Task: estimate the PBEsol result for Si: the Si(001) surface with 2 Cl and 1 Si added, structure 2c337a.
Answer: energy relative to the initial configuration 0.44 eV

Q: What does HSE06+D3 give for PbAl2Te4 (I-42m)?
A: The calculated band gap is 1.34 eV.

Q: What does r2SCAN meta-GGA give for the (10-12) Hf2SnN MAX phase surface (P6_3/mmc)?
A: The E_surf is 1.45 J m-2.

Task: estimate the r2SCAN+rVV10 result for TiVS4 (C2/m).
Answer: calculated band gap 0.00 eV

Q: What does HSE (33% exact exchange) defect energies with mass action give for CuBr, doped with 10^15 cm⁻³ Li, grown at 150 °C with anion share 1?
A: The log10 hole carrier concentration (cm-3) is 18.82 and the dopant supersaturation is -0.549 eV.

Task: estimate the r2SCAN meta-GGA result for Pr3Au6Sn5 (Pmmn) (remark: 4f moments left out).
Answer: net magnetic moment μ 0.00 μB per atom

Task: estimate the r2SCAN meta-GGA result for Al2O3: α-Al2O3 with 1 O and 4 H added, in charge state +2, structure 4843d8.
Answer: energy relative to the initial configuration -2.55 eV

Q: What does the RPA on formation and cohesion (on PBEsol's orbitals) give for cubic Au1 Be1 (Pm-3m)?
A: The formation energy E_f at the RPA level is -0.11 eV per atom and the RPA atomization energy per atom is 3.31 eV per atom.